Computed values

tetragonal CdZnGeSiAs4 (space group I-4, tetragonal) was studied in r2SCAN, where its atomic volume equals 23.3 A^3/atom.